Simulation summary

Task: estimate the SCAN+rVV10 result for ordered Ga₁.₅Al₀.₅NP (Pm, No. 6).
Answer: lowest photon energy hν with α ≥ 10 μm⁻¹ 2.762 eV, spectral reflectance at 589 nm 26.74 %, n(589 nm) 3.134, k (589 nm) 0.149, n(193 nm) 2.261 and k (193 nm) 2.531

Q: What does MACE-MPA-0 (machine-learned potential) give for Hf₆Ga₂B (P4/mmm, No. 123)?
A: The Hill shear modulus is 62.63 GPa, the E_VRH is 160.8 GPa, the elastic modulus C11 is 201.5 GPa, the elastic modulus C12 is 85.09 GPa, the elastic modulus C13 is 89.73 GPa and the elastic modulus C33 is 181.7 GPa.

Q: What does DFT-r2SCAN give for BaAuZn₂Pb (I4mm, No. 107) (using the BaAuZn₂Ge cell parameters)?
A: The average nearest-neighbor distance is 2.752 Å and the mean distance between the lead site and the 5 closest atoms is 2.713 Å.

Q: What does evGW0@r2SCAN give for Sc₂VAsO₈ (Amm2, No. 38)?
A: The calculated E_gap is 6.32 eV.